Formula	System	Theory	Remark	Electronic adsorption energy ΔE_ads, exothermic negative [eV]
AlMe3 adsorbed on bare Cu(100)	coverage 0.99 per nm², intact	vdW-DF2	the same calculation in r2SCAN+rVV10 missed its lab check; counts from the monomer, though the vapour can be largely dimers	-0.46